[SCAN] Ba2SeO (No. 123) (remark: doubtful: it includes the strain energy of another functional's geometry): E_mix (ref. BaO and BaSe, both Fm-3m) = 332 meV atom⁻¹